DFT results

With r2SCAN+D3(BJ)-ATM, we obtain for NaAgLiRhH6 (F-43m) a static relative permittivity of 12.4.

With DFT-r2SCAN, we obtain for Mn2GeS4 (I-42m) (remark: doubtful: it relaxed to a cell whose proportions differ from the given one's by over 8%) a magnetization M of 0.00 μ_B/atom.

Calculations on AlBiO3 (C2/m) (-1% (001) biaxial strain) with DFT-r2SCAN yield a cell volume per atom of 12.1 Å³ per atom.

Calculations on Hf2V3Co (R-3m) (+1% [11-20] uniaxial strain) with AM05 yield a calculated Eg of 0.00 eV.